{"formula": "hydroxylated wurtzite-structure ZnO(10-10) slab with 3.0 on-top OH, 3.0 bridging OH and 3.0 H2O per nm²", "case": "reaction O-H* + SiH2Cl2 → O-SiH2Cl* + HCl (first ligand exchange), lateral cell area of 1.34 nm²", "xc": "r2SCAN+rVV10", "r(Si-O), bond formed, in the product geometry [Å]": 1.61}